Computed values

When monoclinic CsAlF4·2H2O in C2/c, monoclinic is calculated with r²SCAN, the electron density-of-states effective mass is 0.51 m_e, the N_c at 300 K is 9.1e+18 cm⁻³, the energy offset of the second conduction band from the first is 1.68 eV, the hole effective mass m_p* is 16 m_e, the density-of-states mass m_d* for holes is 13 m_e and the effective DOS N_v (T = 300 K) is 1.1e+21 cm⁻³.
When BaAgCrSe3 in P21/m is calculated with r²SCAN, the electron density-of-states effective mass is 3.0 m_e, the N_c at 300 K is 1.3e+20 cm⁻³, the energy difference from the first conduction band to the next with the same spin is 0.04 eV, the hole effective mass m_p* is 0.73 m_e, the density-of-states mass m_d* for holes is 1.1 m_e and the effective DOS N_v (T = 300 K) is 3e+19 cm⁻³.
When rhombohedral strontium ytterbium iridium oxide Sr3YbIrO6 in R-3c, rhombohedral is calculated with r²SCAN, the electron density-of-states effective mass is 20 m_e, the N_c at 300 K is 2.2e+21 cm⁻³, the energy difference from the first conduction band to the next with the same spin is 2.51 eV, the hole effective mass m_p* is 5.1 m_e, the density-of-states mass m_d* for holes is 11 m_e and the effective DOS N_v (T = 300 K) is 9.4e+20 cm⁻³.
When K3PmTb2Se6 in C2/m is calculated with r2SCAN+rVV10, the electron density-of-states effective mass is 1.3 m_e, the N_c at 300 K is 3.9e+19 cm⁻³, the energy offset of the second conduction band from the first is 0.37 eV, the hole effective mass m_p* is 0.70 m_e, the density-of-states mass m_d* for holes is 1.3 m_e and the effective DOS N_v (T = 300 K) is 3.9e+19 cm⁻³.
We ran r2SCAN+rVV10 on orthorhombic cesium potassium platinum oxide Cs2KPtO2 in Pnnm, orthorhombic and found that its electron density-of-states effective mass is 2.6 m_e, its N_c at 300 K is 1e+20 cm⁻³, its energy difference from the first conduction band to the next with the same spin is 0.00 eV, its energy separation to the opposite-spin conduction band minimum is 1.20 eV, its hole effective mass m_p* is 6.7 m_e and its density-of-states mass m_d* for holes is 10 m_e.
When cubic magnesium mercury selenide Mg3HgSe4 in P-43m, cubic is calculated with r2SCAN+rVV10, the electron density-of-states effective mass is 0.17 m_e, the N_c at 300 K is 1.8e+18 cm⁻³, the energy offset of the second conduction band from the first is 1.83 eV, the hole effective mass m_p* is 1.1 m_e, the density-of-states mass m_d* for holes is 4.2 m_e and the effective DOS N_v (T = 300 K) is 2.2e+20 cm⁻³.
When RbAg3HfS4 in P-43m is calculated with r2SCAN+rVV10, the electron density-of-states effective mass is 0.34 m_e, the N_c at 300 K is 5e+18 cm⁻³, the energy offset of the second conduction band from the first is 1.38 eV, the hole effective mass m_p* is 0.93 m_e, the density-of-states mass m_d* for holes is 2.3 m_e and the effective DOS N_v (T = 300 K) is 8.7e+19 cm⁻³.
When SrMnO2Cl in Cmcm is calculated with r2SCAN+U, the electron density-of-states effective mass is 11 m_e, the N_c at 300 K is 8.6e+20 cm⁻³, the energy difference from the first conduction band to the next with the same spin is 0.00 eV, the hole effective mass m_p* is 5.2 m_e, the density-of-states mass m_d* for holes is 15 m_e and the effective DOS N_v (T = 300 K) is 1.4e+21 cm⁻³.